the reaction IrF6* → IrF5* + F* on Al/Ir-terminated IrAl(110) precovered with 6.8 CH3 per nm², 1.02 nm² cell by rev-vdW-DF2 (remark: the saddle has no imaginary mode on a rigid slab) → Ir-F separation at the saddle point for the dissociating bond 2.80 Å, q_Bader(ads) at the TS -2.40 e, ZPE difference between transition state and initial state -0.02 eV